Calculated properties

Task: estimate the optB88-vdW//r2SCAN+rVV10 result for the reaction [C4H9O3P]H* + RuO4 → [C4H9O3P]ORuO2(OH)* at a full inhibitor layer of butylphosphonic acid (bound by BuPO3H2 + OH* → PC4H10O3* + H2O; 3.4 per nm²) on OH-terminated amorphous SiO₂ (4.1 OH nm⁻²) (simulation cell cross-section 1.45 nm²) (remark: not checked against measurements; one patch of a glass that a learned potential made; the slab has a lower form).
Answer: transition-state energy relative to the separated reactants 0.54 eV, ΔE‡ (from the adsorbed state) 1.28 eV and E(adsorbed products) − E(separated reactants) -1.10 eV

Task: estimate the r2SCAN+rVV10 result for the reaction Hf(NMe2)4 → Hf(NMe2)3* + NMe2* (Hf(NMe2)4 = tetrakis(dimethylamido)hafnium) at a full inhibitor layer of methanethiol (bound by MeSH → CH3S* + ½ H2; 6.3 per nm²) on clean Ru(0001) (simulation cell cross-section 1.57 nm²) (remark: not checked against measurements; an unconfirmed saddle; the inhibitors move aside, over an unknown barrier).
Answer: transition-state energy relative to the separated reactants 1.46 eV, ΔE‡ (from the adsorbed state) 2.18 eV and ΔETS, inhibited minus uninhibited surface, each at its best site 4.65 eV

Task: estimate the r2SCAN+rVV10 result for the reaction [C5H4N]* + Mo(PhEt)2 → [C5H4N]Mo(PhEt)* + PhEt (Mo(PhEt)2 = bis(ethylbenzene)molybdenum) at a full inhibitor layer of pyridine (bound by pyridine → C5H4N* + ½ H2; 4.7 per nm²), less one molecule per cell, on clean W(110) (simulation cell cross-section 1.48 nm²) (remark: not checked against measurements; a structure isn't fully relaxed; from a constrained structure, not a true saddle; the top may be a constrained point on the way into the layer).
Answer: transition-state energy relative to the separated reactants 1.26 eV

Task: estimate the r2SCAN+rVV10 result for the reaction Ru(PhEt)(Et-chd) → Ru(PhEt)* + Et-chd (Ru(PhEt)(Et-chd) = (1-ethyl-1,4-cyclohexadiene)(ethylbenzene)ruthenium) at a full inhibitor layer of acetic acid (bound by AcOH + NH2* → C2H3O2* + NH3; 4.3 per nm²), less one molecule per cell, on amorphous Si₃N₄, surface groups: 4.3 NH₂/nm² + 4.3 NH/nm² (simulation cell cross-section 1.16 nm²) (remark: not checked against measurements; from a constrained structure, not a true saddle; its edge-sharing tetrahedra may be unusually reactive; one patch of a glass that a learned potential made; the slab has a lower form).
Answer: transition-state energy relative to the separated reactants 0.93 eV and ΔETS, inhibited minus uninhibited surface, each at its best site -0.16 eV

Task: estimate the rev-vdW-DF2//r2SCAN+rVV10 result for the reaction RuO4 → RuO3* + O* at a full inhibitor layer of HCOOH (bound by HCOOH → CHO2* + ½ H2; 5.6 per nm²) on bare TiN(100) (1.78 nm² cell) (remark: not checked against measurements; its electronic state is in doubt).
Answer: transition-state energy relative to the separated reactants 0.28 eV and ΔETS, inhibited minus uninhibited surface, each at its best site 5.89 eV

Task: estimate the rev-vdW-DF2//r2SCAN+rVV10 result for the reaction MoCl5 → MoCl4* + Cl* at a full inhibitor layer of dichlorodimethylsilane (bound by SiMe2Cl2 + H* → SiC2H6Cl* + HCl; 3.6 per nm²) on amorphous Al2O3 with 7.2 OH per nm² (1.11 nm² cell) (remark: not checked against measurements; a surface atom is drawn up, over an unknown barrier; an inhibitor lifts off the surface, over an unknown barrier; includes a rearrangement of the surface; one patch of a glass that a learned potential made; other bonds change too; the slab has a lower form; the top may be a constrained point on the way into the layer).
Answer: transition-state energy relative to the separated reactants 2.84 eV and ΔETS, inhibited minus uninhibited surface, each at its best site 4.25 eV

Task: estimate the rev-vdW-DF2//r2SCAN+rVV10 result for the reaction MoO2Cl2 → MoO2Cl* + Cl* at a full inhibitor layer of aniline (bound by aniline → C6H6N* + ½ H2; 2.6 per nm²), less one molecule per cell, on clean Mo(110) (simulation cell cross-section 1.54 nm²) (remark: not checked against measurements).
Answer: transition-state energy relative to the separated reactants -4.96 eV, ΔE‡ (from the adsorbed state) 0.15 eV and E(adsorbed products) − E(separated reactants) -5.02 eV

Q: What does r2SCAN+rVV10 give for the reaction [C6H6N]* + HfI4 → I* + [C6H6N]HfI3 at a full inhibitor layer of aniline (bound by aniline + OH* → C6H6N* + H2O; 4.2 per nm²) on OH-terminated amorphous HfO₂ (6.7 OH nm⁻²) (simulation cell cross-section 1.19 nm²) (remark: not checked against measurements; from a constrained structure, not a true saddle; one patch of a glass that a learned potential made)?
A: The transition-state energy relative to the separated reactants is 0.81 eV and the ΔE‡ (from the adsorbed state) is 1.39 eV.

Task: estimate the optB88-vdW//r2SCAN+rVV10 result for the reaction Ru(EtCp)2 → C14H17Ru* + H* (by C-H scission; Ru(EtCp)2 = bis(ethylcyclopentadienyl)ruthenium) at a full inhibitor layer of acetic acid (bound by AcOH → C2H3O2* + ½ H2; 6.8 per nm²), less one molecule per cell, on clean Co(0001) (simulation cell cross-section 1.47 nm²) (remark: not checked against measurements).
Answer: transition-state energy relative to the separated reactants 0.46 eV, ΔE‡ (from the adsorbed state) 1.56 eV, ΔETS, inhibited minus uninhibited surface, each at its best site 0.91 eV and E(adsorbed products) − E(separated reactants) 0.31 eV

Q: What does rev-vdW-DF2 on r2SCAN+rVV10 geometries give for the reaction B-O + H2O → B-OH + H-O of one molecule with one B-O bond in BPSG with an atomic ratio B:P:Si = 3:2:14 (modeled as Si₂₈B₆P₄O₇₅) (one reaction site chosen for a low transition state: 1.36 Å bond, attacked B 3-fold coordinated by O, leaving O linked to 1 B and 1 Si at 160° from the bond) (remark: barely checked against measurements; the glass is a bond-switching model; probably about 0.2 eV too low, to judge by coupled cluster on molecules)?
A: The E(TS) − E(free molecule) − E(empty glass) is 0.32 eV and the barrier to reaction from the molecule's energetically most favourable state beside the bond is 0.77 eV.

Q: What does rev-vdW-DF2//r2SCAN+rVV10 give for the reaction [C4H9S]* + HfI4 → I* + [C4H9S]HfI3 at a full inhibitor layer of butanethiol (bound by BuSH → C4H9S* + ½ H2; 6.1 per nm²), less one molecule per cell, on clean Cu(111) (simulation cell cross-section 1.48 nm²) (remark: not checked against measurements; from a constrained structure, not a true saddle)?
A: The transition-state energy relative to the separated reactants is 1.09 eV and the ΔE‡ (from the adsorbed state) is 1.64 eV.

Task: estimate the PBE0-D3(BJ) on r2SCAN+rVV10 geometries result for the reaction Si-C + HF → Si-F + H-C of one molecule with one Si-C bond in H-containing amorphous SiBCN (8 at.% H, simulated as Si₂₈B₂₄N₅₄C₈H₁₀) (attack on Si bonded to 3 N and 1 C, at one 1.82 Å bond chosen for a low-energy TS, the leaving C linked to 1 B and 2 Si with angles of 106° and 133° to that bond) (remark: barely checked against measurements; the glass is a bond-switching model; other bonds change too; this glass's gap and easiest reactions may be those of defects; probably about 0.2 eV too low, to judge by coupled cluster on molecules; the attacked bond doesn't fully break; counted from a lower form of the glass).
Answer: E(TS) − E(free molecule) − E(empty glass) -0.40 eV